Calculated properties

r2SCAN+D3(BJ)-ATM predicts that Ag3InGa2Te6 in C2 has an enthalpy of formation of -0.30 eV atom⁻¹. MACE-MPA-0 (machine-learned potential) gives Sc<sub>2</sub>O in P-3m1 an enthalpy of formation of -2.07 eV atom⁻¹. SOGGA predicts that argyrodite Li<sub>6</sub>PO<sub>5</sub>Br has an enthalpy of formation of -2.18 eV atom⁻¹. HSE06 gives ordered YNi<sub>2</sub>SiAs<sub>0.5</sub>P<sub>0.5</sub> in Amm2 an enthalpy of formation of -1.00 eV atom⁻¹. HSE06 gives RuZrLiP in F-43m an enthalpy of formation of -0.79 eV atom⁻¹. SevenNet-0 (machine-learned potential) gives PtCuF<sub>6</sub> in R-3 an enthalpy of formation of -1.37 eV atom⁻¹. revTPSS predicts that ThMgN<sub>2</sub> in Pmmn (remark: doubtful: it includes the strain energy of another functional's geometry) has an enthalpy of formation of -1.25 eV atom⁻¹. BEEF-vdW predicts that In<sub>2</sub>Cd<sub>3</sub>O<sub>6</sub> in R3m has an enthalpy of formation of -1.28 eV atom⁻¹.